Simulation summary

HSE06//r2SCAN+rVV10 predicts that the removal of one surface atom as SiF(g) on (2×1)-reconstructed Si(100) with one Cl on every dimer atom after Cl→F exchange of 3.4 per nm² (surface unit cell of 1.18 nm²) (remark: not checked against measurements; an upper bound) has a removal energy at the easiest site found, with any ligands taken from the surface of 6.00 eV.

DFT-LDA predicts that tetragonal (P42/nmc) HfO2 with Ba on 3.12% of the cation sites and compensating vacancies on 1.56% of the O sites (clamped to the polar phase's (111) plane at -3% biaxial strain, in its own lowest orientation, one quasi-random Hf31BaO63 cell) (remark: the same calculation in r2SCAN+rVV10 missed its lab check; the tetragonal cell is distorted, and is tetragonal only on average) has an energy relative to the polar o-phase (Pca2_1) film of 4.2 meV per formula unit.

LC-ωPBE-D3(BJ)/SMD//B3LYP-D4 with no outer waters predicts that the aqueous conversion of [CoF5(OH)]³⁻ (octahedral, quintet) to [CoF5(OH)]³⁻ (octahedral, singlet) (remark: not checked against measurements; a species may have a lower form) has a standard ΔG at 25 °C of 10.7 kJ/mol.

r2SCAN-D4//ωB97X-D3(BJ) predicts that gaseous SiCpF (name: (cyclopentadienyl)fluorosilicon) (remark: not checked against measurements) has a VIE of 8.85 eV and an AIE of 8.00 eV.

ωB97M-V//ωB97X-D3(BJ) predicts that the gas-phase dissociation HfCp2F2⁺ → HfCp2F⁺ + F (remark: not checked against measurements) has an energy change on dissociation at 0 K of 3.67 eV.

HSE06 hybrid DFT gives Si incorporated on the B sublattice in h-boron nitride (remark: this method missed its lab check) a highest stable charge state of 1 e and a lowest stable charge state of -1 e.

B2GP-PLYP-D3(BJ)//ωB97X-D3(BJ) predicts that the gas-phase dissociation nPrSH → CH3CH2CHSH + H (parent molecule: 1-propanethiol) (remark: not checked against measurements) has a bond dissociation energy (BDE) at 0 K of 3.89 eV.

HSE06 on r2SCAN geometries gives heavily doped InGaZnO4 (R3m) in which 3.1×10²¹ antimony atoms per cm³ replace 25% of the indium atoms (non-SOC calculation, crystal with distinct Ga and Zn layers, ordered array of charge-neutral dopants, undoped lattice constants from r2SCAN) (remark: not checked against measurements) a doping-induced valence band edge shift (aligned at the host cores) of -0.022 eV, a VBM spectral weight of 99 % and a Sb character at the top of the valence band of 0.1 %.

DD-r2SCAN predicts that Os incorporated on the Si sublattice in alpha-quartz silica (most stable configuration of each charge state) (remark: not checked against measurements) has a relaxation volume (charge state -1, electron reservoir at the VBM) of 16.6 Å3 and a relaxation volume in charge state -1 with the Fermi level at the conduction band minimum of -4.1 Å3.

RPBE//rev-vdW-DF2 gives scission of AlClI3* into AlClI2* and I* on γ-TiAl(110) terminated by Al (remark: this method puts whole depositions too far uphill; a bond is so stretched that an adsorbate may be little more than its pieces) a ΔE_rxn (species adsorbed separately) of -1.17 eV.

dielectric-dependent range-separated hybrid r2SCAN gives vanadium on Mo's site beside a vacancy of Te in free-standing monolayer 2H-MoTe2 a most positive stable charge state of 1 e and a most negative stable charge state of -2 e.

r2SCAN meta-GGA predicts that an In atom (bonded to 5 O at 2.03 to 2.27 Å) in non-crystalline In-Ga oxide of metal composition In:Ga = 1:1 (undefected host, quenched structure no. 2) (remark: such values missed their lab check, which had only other elements; a learned potential made the glass; the sign means little, as η is near 1) has a ¹¹⁵In C_Q of 208 MHz and an electric field gradient asymmetry parameter of 0.99.

HSE06 ΔSCF predicts that an In atom (bonded to 5 O at 2.05 to 2.20 Å; 5.2 Å into the amorphous In3GaZn2O8 from the interface) in a stack of a-HfO2 on a-In3GaZn2O8 (remark: atoms' shifts narrowly missed their lab check; one small model of the interface) has an In 3d binding energy shift relative to the average inside the amorphous In3GaZn2O8 of -0.11 eV.

scalar-relativistic r2SCAN gives an isolated pair of neutral Kr and W atoms (lowest electronic state found) a gap from the lowest to the next electron configuration found with the atoms 3.25 Å apart of 0.74 eV.

r2SCAN+rVV10//rev-vdW-DF2 gives the reaction Al(Me-amd)(CH3)* → Al(Me-amd)* + CH3* on Ru(10-15) (Me-amd: N,N'-dimethylacetamidinate) (remark: this method puts whole depositions too far uphill) a ΔE_rxn (species adsorbed separately) of -0.50 eV.

scalar-relativistic r2SCAN predicts that an isolated pair of neutral In and Hf atoms (lowest electronic state found) has an E(HOMO) at a distance of 0.9 Å of -3.96 eV, an E(HOMO) at a distance of 1 Å of -4.37 eV, an E(HOMO) at a distance of 1.1 Å of -4.53 eV, an E(HOMO) at a distance of 1.2 Å of -4.65 eV, an E(HOMO) at a distance of 1.3 Å of -4.57 eV and an E(HOMO) at a distance of 1.4 Å of -4.14 eV.